DFT results

Within rev-vdW-DF2, the band of the O-H stretch of weakly hydrogen-bonded OH bonded to Si (the higher in wavenumber of 2 such; one mode per cell) at the reacting site after the step Hf-O-H* + HfCl4 → Hf-O-HfCl3* + HCl (earlier: HfCl4 binds at O-H and loses Cl as HCl, then H2O replaces the grafted group's Cl with OH, releasing HCl (three times)) on α-cristobalite SiO2(101) with 4.9 single silanols per nm² (1.6 nm² cell) (remark: the product may have lower forms) is found to have an average bond length for the stretching mode of 0.979 Å.
The band of the Ge-H stretch of GeH2 bonded to two Si (4 modes per cell) at the reacting site before the step H* + H* → H2(g) (with one atom from each of two neighbouring top atoms that aren't dimerised (GeH-H and GeH-H); each site atom also has an outer H) on H-terminated Si(001)-(2×1) (2.4 nm² per periodic cell) was studied in rev-vdW-DF2, where its average bond length for the stretching mode equals 1.548 Å.
The band of the antisymmetric N-H stretch of NH2 bonded to Si (the higher in wavenumber of 2 such; one mode per cell) on NH2/NH-terminated amorphous Si3N4 (4.3 NH2/nm², 4.3 NH/nm²) (1.2 nm² per periodic cell) was studied in PBEsol (remark: one small patch, and a learned potential made the glass), where its average bond length for the stretching mode equals 1.022 Å.